Computed values

WRuCu (space group I4mm) by PBEsol => reflectance R at λ = 589 nm 52.59 %, 589 nm refractive index 4.047, imaginary part of the refractive index at 589 nm 2.945, 193 nm refractive index 1.241